Formula	Symmetry	Case	Functional	Result
Ti8AlSn2 intermetallic	C2/m, #12	-	r2SCAN	heat of formation -0.3 eV atom⁻¹
Ag2MnSbSe4	Pmn21	-	r²SCAN+rVV10	elastic tensor component C44 8.4 GPa; elastic tensor component C55 5.4 GPa; elastic tensor component C66 5.0 GPa
Ba2NiRhIn4	Amm2	-	r2SCAN	mean Ba Bader volume 28.1 Å³; mean Ni Bader volume 19.1 Å³; mean Rh Bader volume 24.3 Å³; mean In Bader volume 27.2 Å³
V3SbO9	Cc, #9	-	r2SCAN	heat of formation -2.3 eV atom⁻¹
Ti6FePd	C2/m	-	r2SCAN	cell volume per atom 16 Å³/atom
Na2CdGeS4	I-4, #82	-	r²SCAN+rVV10	sulfur electric field gradient (Vzz) 13.8 ×10²¹ V/m²; η of the EFG at S 0.46; modulus of the sulfur nuclear quadrupole coupling e²Qq/h 23.2 MHz; max. NQR freq. (S) 12.0 MHz
Mg2MoPd9	P4/mmm	-	r2SCAN	lightness in the CIE L*a*b* color space 83; CIELAB red-green coordinate a* 1; CIE 1976 b* coordinate 0.00; C*ab 1
Sr4CaYCu4Ga2O14	C2	-	r2SCAN	cell volume per atom 13 Å³/atom
MgIr2In2 intermetallic	Immm, #71	-	r2SCAN	ε2^inter(3 eV) 6.4; ε2^inter(5 eV) 11
SmCuTeS	Pbca, #61	-	r2SCAN	mean energy of the filled tellurium 5p states measured from the valence band edge -3.08 eV; 3p-projected electron count per S site in the occupied bands 4.8; mean energy of the filled sulfur 3p states measured from the valence band edge -3.89 eV
Fe2As3Te	Pm, #6	-	r2SCAN	cell volume per atom 17 Å³/atom
Na4ZnAs2 (sodium zinc arsenide)	R-3m, #166	-	r²SCAN+rVV10	cell volume per atom 26 Å³/atom
La3In4Si (lanthanum indium silicide)	I4/mcm, #140	-	r2SCAN	mean net atomic charge of La from Bader analysis 1.38 e; mean net atomic charge of In from Bader analysis -0.69 e; mean net atomic charge of Si from Bader analysis -1.40 e
Ca2Hf3O8	C2/m	-	r2SCAN	conduction-band effective mass at 7° from the c axis 0.65 m_0; b-axis electron effective mass 1.0 m_0; electron effective mass at 7° from the normal to the bc plane 2.4 m_0
YRh6Sb4	P-6m2	121Sb Mössbauer spectrum	r2SCAN	average Mössbauer isomer shift (IS) referenced to InSb 2.31 mm/s
KCuScSe3	P21/m	-	r²SCAN+rVV10	mean net atomic charge of K from Bader analysis 0.81 e; mean net atomic charge of Cu from Bader analysis 0.41 e; mean net atomic charge of Sc from Bader analysis 1.78 e; mean net atomic charge of Se from Bader analysis -1.00 e
V2CoNiIr2Al2	P-4m2, #115	-	r2SCAN	local magnetic moment on V 0.84 Bohr magnetons; local magnetic moment on Co 1.62 Bohr magnetons; local magnetic moment on Ni 0.71 Bohr magnetons
HfPdAg intermetallic	P4/nmm, #129	-	r2SCAN	mean Hf Bader volume 13.6 Å³; mean Pd Bader volume 19.6 Å³; mean Ag Bader volume 19.7 Å³
KNa2DyCl6 (potassium sodium dysprosium chloride)	R3, #146	-	r²SCAN+rVV10	mn* parallel to the (001) plane 8.2 m_0; effective mass of electrons along the crystallographic c axis 13 m_0
Mg3Ir4Ga4 intermetallic	Immm, #71	-	r2SCAN	ε2^inter(0.5 eV) 60; ε2^inter(0.75 eV) 46; ε2^inter(1 eV) 39; ε2^inter(1.25 eV) 32; ε2^inter(1.5 eV) 25; ε2^inter(2 eV) 20
Y3ZrAg2 intermetallic	P4/mmm, #123	-	r2SCAN	4d-projected electron count per Y site in the occupied bands 2.1; EF-referenced center of mass of the occupied Y 4d partial DOS -1.54 eV; 4d-projected electron count per Zr site in the occupied bands 3.1; EF-referenced center of mass of the occupied Zr 4d partial DOS -0.92 eV; 4d-projected electron count per Ag site in the occupied bands 9.7; EF-referenced center of mass of the occupied Ag 4d partial DOS -5.29 eV
BaHf4Se8 (barium hafnium selenide)	R-3m, #166	-	r²SCAN+rVV10	mean net atomic charge of Ba from Bader analysis 1.50 e; mean net atomic charge of Hf from Bader analysis 1.98 e; mean net atomic charge of Se from Bader analysis -1.18 e
La3CoAg	C2/m	-	r2SCAN	orbital-resolved DOS at EF for La 5d (eV⁻¹ per La atom) 0.77; orbital-resolved DOS at EF for La 4f (eV⁻¹ per La atom) 0.085; orbital-resolved DOS at EF for Co 3d (eV⁻¹ per Co atom) 0.31; orbital-resolved DOS at EF for Ag 4d (eV⁻¹ per Ag atom) 0.043
Y3Zn2In2 intermetallic	C2/m, #12	-	r2SCAN	lightness in the CIE L*a*b* color space 72; CIELAB red-green coordinate a* 7; CIE 1976 b* coordinate 9; C*ab 11